Calculated properties

[PBEsol ΔSCF on r2SCAN+rVV10 geometries] clean GaN(10-10) surface, surface Ga atom (bonded to 3 N, and to Co of the adsorbate; 0.1 Å above the adsorbate-free surface's top heavy atom) beside intact adsorbed CoCp(CO)2, surface coverage 1.01 nm⁻² (remark: its lab check passed, but had no case like this; its calibration, in a metal, may not carry over): BE(Ga 2p3/2) relative to E_vac of the surface prior to adsorption (single-line experimental calibration) = 1121.94 eV